First-principles data

At the transition-state theory on PBE0-D3(BJ) on r²SCAN+rVV10 geometries level, one H2O molecule in compacted SiO2 glass (remark: not checked against measurements; the glass is a bond-switching model; may hold only below about 10^5 Pa; uncertain by an order of magnitude or more; a real film may be far more permeable; in some cells a lower path may be missing) shows a log10 of the permeation coefficient in mol/(m·s·Pa) (low-pressure limit, 25 °C, median of 5 cells) of -30.6.